First-principles data

monoclinic HfO2 [P21/c], Si on Hf's site next to Ti on Hf's site, charge -1, C1 symmetry | RPBE at r²SCAN's lattice | mean separation of the defect's silicon atom from 3 neighbouring oxygen atoms 1.673 Å
amorphous SiO2 sandwiched between Ru(0001) electrodes with 1.1 additional O atoms/nm², added N atom (bonded to 2 Si at 1.65 Å with an angle of 135°; 4.4 Å into the amorphous SiO2 from the electrode's outer plane) at N on O's site (4.4 Å into the amorphous SiO2 from the electrode's outer plane) in a stack | PBEsol ΔSCF on r²SCAN geometries (remark: atoms' shifts narrowly missed their lab check; one small model of the interface; the oxide's binding energies are probably too high) | N 1s core-electron binding energy (CEBE) from the Fermi level, with one-line calibration to experiment 394.48 eV
the reaction Rh(acac)(cod)* → Rh(cyclo[CCH2CH2CHCHCH2CH2CH])(acac)* + H* on Rh(211) precovered with 11.2 B per nm², 1.78 nm² cell, acac: acetylacetonate, cod: 1,5-cyclooctadiene | RPBE//rev-vdW-DF2 | TS energy vs. gas-phase reactant 1.16 eV
O adsorbed at 0.8 per nm² on Ge(100)-(2×1) with one H terminating each dimer atom, surface area of 1.28 nm² per cell | HSE06//r²SCAN+rVV10 (remark: r2SCAN+rVV10 missed its lab check on level shifts) | shift of the vacuum level from the unmodified surface, relative to the potential deep in the slab 0.03 eV
H interstitial close to the Ge(110)/GeO2 interface, 7.7 Å deep in the Ge from interface 1, bonds to 2 Ge at charge +1 vs. 1 Ge at charge -1 | HSE06 (remark: one site in one model; a metastable level; this method missed its lab check) | E_t − E_v (+1/0), Ge 0.67 eV | energy from the +1/0 defect level up to the conduction band minimum of germanium -0.01 eV | thermodynamic charge-state transition energy (+1/0) measured from the valence band top of amorphous GeO2 3.87 eV | E_CBM(a-GeO2) − ε(+1/0) 1.31 eV
a-In-Zn-O (cation ratio In:Zn = 1:3), O atom (bonded to 1 In and 3 Zn; 2.96 Å from the defect) at interstitial H (charge -1; as H on metal; nearest metals Zn at 1.6 Å, Zn at 1.9 Å, In at 2.2 Å, Zn at 3.0 Å and Zn at 3.1 Å) | LAK on r²SCAN geometries (remark: such values missed their lab check; a learned potential made the glass; usually not the lowest form at this charge) | C_Q(¹⁷O) -3.84 MHz
uncharged 180° domain wall in the SnS-prototype GeS monolayer, at -2% strain along the armchair axis with the other axis held, started on a row with an upper metal, two walls per 6 cells | PBEsol (remark: not checked against measurements; the wall may be at a saddle, and functionals differ widely) | domain-wall energy per unit length (negative when stripes are favoured) 42.63 meV/Å | max. polar off-centering between DWs divided by the monodomain value 0.68
hydroxylated α-cristobalite SiO2(101) (single silanols, 4.9 OH/nm²), gain peak (mostly the O-H stretch of hydrogen-bonded OH bonded to Si) in the infrared difference spectrum (after less before, reacting groups only, field normal to the surface, 20 cm-1 line width) of the step O-Hf(C5H5)(NMe2)(OH)* + H2O → O-Hf(C5H5)(OH)2* + HNMe2 (earlier: HfCp(NMe2)3 binds at O-H and loses NMe2 as HNMe2, then H2O replaces the grafted group's NMe2 with OH, releasing HNMe2), in-plane cell area of 1.6 nm² | r²SCAN+rVV10 (remark: not checked against measurements; the product may have lower forms) | increase in infrared intensity per cell (equivalent single line of the same height) 180 km/mol
gas-phase ion-pair formation e⁻ + Te(NH2)(NEt2) → Te(NH2)⁻ + NEt2⁺ (rearranged) + e⁻ | B2GP-PLYP-D3(BJ)//ωB97X-D3(BJ) (remark: not checked against measurements) | thermodynamic energy threshold E_thr at 0 K 5.40 eV
reaction Ru(CH2CHCHCH2)(PhEt)* + O* → Ru(PhEt)* + CH2CHCHCH2O* on Ru(10-15) precovered with 5.9 O per nm², 1.69 nm² cell, PhEt: ethylbenzene | r²SCAN+rVV10//rev-vdW-DF2 (remark: the same calculation in rev-vdW-DF2 missed its lab check on clean surfaces' barriers; the layer rearranges into a higher form than its reference, and a lower one may exist; the search may have missed a lower arrangement of the layer; only an estimate, as no saddle converged) | transition-state energy relative to the separately adsorbed reactants 0.53 eV
HfZrO4 [Pc], Ag on Hf's site, net spin 2 μB at charge +1 and 1 μB at charge 0, in a metastable form at charge 0 | HSE06 (remark: the same atoms are lower as another defect; the host itself traps this carrier about as well) | trap level E_t − E_v (+/0) 0.60 eV | trap depth E_c − E_t (+/0) 5.02 eV
VN [P-6m2], Li migration by the vacancy mechanism, on V's site, paired with a vacancy of V | optB86b-vdW on r²SCAN geometries (remark: not checked against measurements; a structure wasn't relaxed in its final electronic state) | vacancy–solute binding energy, positive for attraction 0.42 eV
the aqueous cleavage of the Si-Ge bond of SiH2(GeH3)-GeH3 (a cluster model of SiGe) by HF, 4 further explicit waters, etchant at 1 mol/L, associative path | r²SCAN-D4/SMD//B3LYP-D4 (remark: this method missed its lab check) | ΔG_RC relative to isolated reactants (T = 25 °C) 27.1 kJ mol⁻¹ | ΔG‡(TS1) relative to separated reactants (Si–F formation + 2 H transfers, 25 °C) 67.9 kJ mol⁻¹ | G(first intermediate, adduct) − G(separated reactants) at 25 °C 64.9 kJ mol⁻¹ | Gibbs energy ΔG of the post-reactive complex relative to the reactants at infinite separation (25 °C) -25.9 kJ mol⁻¹
fluorinated wurtzite ZnO(10-10), with 11.9 F per nm², C atom (bonded to H and 2 C; one of 3 alike) of intact adsorbed pyridine, coverage 0.75 per nm² | HSE06 ΔSCF on r²SCAN+rVV10 geometries (remark: not checked against measurements; the surface is metastable, as it has a lower form; a bond of the surface opens) | C 1s XPS binding-energy shift relative to C bonded to H and 2 C in pyridine vapour, averaged over 3 such atoms 1.05 eV
amorphous SiO2 with an orthorhombic Hf0.5Zr0.5O2(100) overlayer, Si atom (bonded to 4 O at 1.58 to 1.70 Å; 1.0 Å from the defect's centre; 1.0 Å into the amorphous SiO2 from the interface) at an O vacancy with added 2 H (charge +2; 0.7 Å into the amorphous SiO2 from the interface) in a stack | HSE06 (remark: one small model of the interface; the alloy is an ordered stand-in; includes a wider rearrangement of the stack) | IAO partial charge on Si in the ground state 1.75 e
reaction Al(CH3CH(CH2)CH3)(Me-amd)* → Al(Me-amd)* + CH3CH(CH2)CH3* on Al-terminated NiAl(100), Me-amd: N,N'-dimethylacetamidinate | optB88-vdW//rev-vdW-DF2 (remark: this method puts whole depositions too far uphill) | reaction energy with each species adsorbed separately -0.01 eV